Calculated properties

[LDA] Co2GaGe2 [P-3m1], (0001) surface, 14.1 Å film: specific surface energy = 1.36 J/m2
[r²SCAN+rVV10] Nb2CoSi2 [C2/m], (100) surface, 8.4 Å film: specific surface energy = 2.91 J/m2
[r2SCAN] Ca2Mg3Y [P4/mmm], (110) surface, 5.4 Å film: specific surface energy = 0.72 J/m2
[r2SCAN] L12 Pt₃Ag (311) surface, 5.9 Å thick: specific surface energy = 1.79 J/m2
[PET-OMAD-S (machine-learned potential)] trigonal BaSbAs (112̄0) surface [P3m1, No. 156], 14.4 Å thick (remark: doubtful): specific surface energy = 0.24 J/m2
[PBEsol] orthorhombic Sc₆Ru₅Sn (001) surface [Immm, No. 71], 13.5 Å thick: specific surface energy = 2.21 J/m2
[PBEsol] orthorhombic Tl₂S₂Te (110) surface [Cmc2₁, No. 36], 11.9 Å thick: specific surface energy = 0.24 J/m2
[LDA] hexagonal ZrCr₆Ge₆ (101̄1) surface [P6/mmm, No. 191], 3.8 Å thick (remark: doubtful: it includes the strain energy of another functional's geometry): specific surface energy = 1.77 J/m2
[HSE06] tetragonal WRh₃ (100) surface [I4/mmm, No. 139], 3.8 Å thick (remark: doubtful: it includes the strain energy of another functional's geometry): specific surface energy = 2.66 J/m2
[r2SCAN] hexagonal YZrCu₂Ga₂ (112̄0) surface [P6̄m2, No. 187], 4.2 Å thick: specific surface energy = 1.69 J/m2
[LDA+U] monoclinic UPb₂TeO₈ (001) surface [P2₁/c, No. 14], 7.9 Å thick: specific surface energy = 0.76 J/m2
[r2SCAN] TiPtGa [P63/mmc], (11-20) surface, 8.7 Å film: specific surface energy = 1.93 J/m2
[HSE06] orthorhombic GaAl₂B₂N₅ (010) surface [Imm2, No. 44], 14.3 Å thick: specific surface energy = 2.97 J/m2
[PBEsol] tetragonal HfRuNiSi₂ (100) surface [I4̄m2, No. 119], 3.8 Å thick: specific surface energy = 2.24 J/m2
[r2SCAN] Co4Zn [I4/m], (110) surface, 7.8 Å film: specific surface energy = 2.65 J/m2
[HISS] perovskite RbCuF₃ (100) surface [I4/mcm, No. 140], 11.8 Å thick (remark: doubtful: it includes the strain energy of another functional's geometry): specific surface energy = 0.25 J/m2